Calculated properties

Calculations on La on Zr's site in monoclinic ZrO2 (space group P21/c) (charge +2, spin 3/2, about C1 symmetry, nucleus: Zr with 7 O at 2.03 to 2.33 Å, 5.72 Å from the atom with the most spin) with r2SCAN on HSE06 geometries (remark: a lower, rearranged state exists; the isotropic part lacks core polarization; in a test radical the isotropic part was over 25% off the all-electron value) yield an axial hyperfine parameter b of ⁹¹Zr (defined by A∥ = a + 2b) of -1.48 MHz.